DFT results

CuAl2-type Cr2B by PBEsol+DMFT => largest lasting moment of a d shell in the paramagnet 0.200 μB, largest instantaneous moment of a d shell 1.911 μB, mass enhancement of the quasiparticles 1.250
As2Se3 (space group C2/m), Pd substituting for As (6-fold site), 1 in 12 by PBEsol (remark: doubtful) => net spin moment of the cell 0.000 μB, largest spin moment on one atom 0.000 μB
Co1 Ga1 Ru1 Zr1 (space group F-43m, no. 216) by PBEsol => Poisson's ratio (Hill average) 0.306, longitudinal speed of sound in a polycrystal 5.845 km/s, transverse speed of sound in a polycrystal 3.092 km/s, elastic Debye temperature 424.4 K
Cu1 Ir1 (space group C2/m, no. 12) by MS-B86bl => density of states within about 0.2 eV of the Fermi level 1.077 states/eV per atom
Pd3 Se1 (110) surface (space group Cmcm, no. 63), 13.6 Å thick by BLYP => density of states within about 0.2 eV of the Fermi level 0.603 states/eV per atom
La3AgN (space group Cmcm), neutral La vacancy (14-fold site), 30-atom cell, from the pure elements by PET-OMAD-S (machine-learned potential) => defect formation energy 1.43 eV
Pd2 Se3 (space group Cmcm, no. 63), 2D sheet, 3-layer by GW (G0W0 from r2SCAN) => computed smallest direct gap 0.975 eV
Ga1 Hg1 Sb1 Te1 (11-20) surface (space group R3m, no. 160), 6.6 Å thick by r2SCAN => electron affinity 4.55 eV
Ge1 Li2 S4 Sn1 (space group Cm, no. 8), neutral vacant sulfur site (site 1 of 3), simulation box of 32 atoms by r2SCAN0 => computed widest gap near the Fermi level 3.286 eV, computed gap between filled and empty levels 3.286 eV
Mg1 Pb2 S5 Sn2 (11-20) surface (space group R3m, no. 160), 8.0 Å thick by HSE06 => computed smallest direct gap 2.176 eV
Ti2PdSi2 (space group P4/mbm), neutral Pd vacancy, 30-atom cell, from the pure elements by LDA (remark: doubtful: it includes the strain energy of another functional's geometry) => defect formation energy 3.34 eV
N2 O1 Ti6 (10-10) surface (space group P-31m, no. 162), 8.9 Å thick by r2SCAN+D3(BJ)-ATM => density of states within about 0.2 eV of the Fermi level 0.698 states/eV per atom
Br2 Ca1 Hg1 (11-20) surface (space group R-3m, no. 166), 6.2 Å thick by HISS (remark: doubtful: it includes the strain energy of another functional's geometry) => surface energy 0.20 J/m²
MoRuGe4 (space group P21/m), (010) surface, 3.5 Å film by vdW-DF-C09 => density of states within about 0.2 eV of the Fermi level 0.912 states/eV per atom
RuCuAl2 (space group Fm-3m), (110) surface, 10.5 Å film by PBEsol => density of states within about 0.2 eV of the Fermi level 0.422 states/eV per atom
Sc4Ge2O (space group I4/mmm), (100) surface, 8.3 Å film by MACE-MPA-0 (machine-learned potential) => surface energy 1.12 J/m²
Ba1 P2 Pt2 Y1 (11-20) surface (space group P-3m1, no. 164), 4.1 Å thick by WC => work function 3.02 eV
Hg2Zn3Te5 (space group R3m) by Stillinger-Weber (force field) (remark: without LO-TO splitting) => top optical phonon 270 cm⁻¹
Cd3 Pb1 S3 Se1 (space group Cm, no. 8), neutral vacant selenium site (site 2 of 2), supercell size: 32 atoms, reference: pure elements by LDA (remark: doubtful: it includes the strain energy of another functional's geometry) => defect formation energy 2.13 eV
Al1 Bi2 Ga1 (11-20) surface (space group R3m, no. 160), 9.0 Å thick by LDA => electron affinity 3.87 eV
Pt3 S2 Se6 V1, 2D sheet by WC => largest spin moment on one atom 1.122 μB
Co3 Si2 Zr1 (space group C2/m, no. 12) by r2SCAN => density of states within about 0.4 eV of the Fermi level 0.629 states/eV per atom
Ga4TeSe3 (space group Pmn21), S substituting for Te, 1 in 4 by DD-r2SCANH => computed widest gap near the Fermi level 1.947 eV, computed gap between filled and empty levels 1.947 eV
Ge1 Ta2 (101) surface (space group I4/mcm, no. 140), 4.0 Å thick by HISS (remark: doubtful: it includes the strain energy of another functional's geometry) => surface energy 2.29 J/m²